1. TlTaSe4 (space group P-6m2): rev-vdW-DF2 formation energy -0.21 eV per atom
2. trigonal MnVAsSb (space group No. 156), under 2 GPa: DFT-PBEsol volume 16.7 Å³ per atom
3. orthorhombic IrCo₃ (space group No. 65): WC magnetic moment 1.28 μB per atom
4. 2H-tungsten(IV) telluride, -0.75% axial strain in the [11̄00] direction: rVV10 energy relative to the unstrained cell 0.535 meV/atom, uniaxial stress, positive in tension -0.867 GPa
5. rhombohedral ZrTaGe₂ (space group No. 166): DFT-PBE (remark: without LO-TO splitting) highest zone-center phonon 243 cm⁻¹
6. trigonal CdZn₂S₂Se (space group No. 156): DFT-PBE volume 23.2 Å³ per atom
7. InVC2 (space group P3m1), P3m1 order with 40% unlike pairs: SevenNet-l3i5 (machine-learned potential) volume 13.9 Å³ per atom
8. YScIn2N4 (space group Cm), -1% biaxial strain in the (100) plane: DFT-PBE energy relative to the unstrained cell 3.178 meV/atom, mean in-plane stress, positive in tension -3.756 GPa
9. rhombohedral Ag₂TaNbO₆ (space group No. 146): PW91 hole mass (harmonic mean over directions) 1.844 m_e
10. monoclinic BST 50/50 (space group No. 6): PET-OMAD-S (machine-learned potential) volume 12.3 Å³ per atom
11. trigonal barium magnesium niobium oxide (space group No. 164), under 10 GPa: GLLB-SC hole mass (harmonic mean over directions) 1.441 m_e
12. cubic stannous selenide (space group No. 225), same cell size and shape as PbSe: DFT-PBE mean distance to the nearest neighbour 3.109 Å, mean distance from the Sn site to its 6 nearest neighbours 3.109 Å